DFT results

Crystal, Space group, Case, Functional, Remark, Result
fluorine-doped silicate glass (SiOF) with 7 at% F (Si₃₆F₈O₆₈ supercell), -, "reaction Si-F + HBr → Si-Br + HF of one molecule with one Si-F bond, lowest found in a search over such bonds", rev-vdW-DF2 on r²SCAN+rVV10 geometries, the same calculation in r2SCAN+rVV10 missed its lab check on reaction energies; the glass is a bond-switching model, "energy change on reaction (starting from the free gas and the empty glass, by-product lost to the gas phase, negative if energetically favoured) 0.39 eV"
elementary step CHCHCCH* + * → CHCHCC* + H* on Ru(101̄5), -, -, harmonic transition-state theory on RPBE//rev-vdW-DF2, -, "log10(k_1/s⁻¹), forward step, T = 200 °C 9.6; log10(k_1/s⁻¹), forward step, T = 300 °C 10.3; log10(k_1/s⁻¹), forward step, T = 400 °C 10.7; log10 k_b (s⁻¹ per site, unit coverages) at 300 °C 6.2"
isolated neutral Sc–Se diatomic system, -, "lowest electronic state found, the interaction energy over the bare nuclei's repulsion", scalar-relativistic r²SCAN, not checked against measurements, screening function at an interatomic distance of 1.2 Å 0.00567; screening function at an interatomic distance of 1.3 Å 0.00399; screening function at an interatomic distance of 1.4 Å 0.00277; screening function at an interatomic distance of 1.5 Å 0.00174; screening function at an interatomic distance of 1.6 Å 0.000932; screening function at an interatomic distance of 1.8 Å -0.000150
1T-HfS2, P-3m1, "interstitial W, with the pure elements as reservoirs", DFT-HSE06, a lower state may be missing; not converged with the cell's size; a hybrid suits this metal reservoir poorly; not checked against measurements, "defect formation energy ΔH_D,q (q = +4, E_F = E_V) -2.07 eV"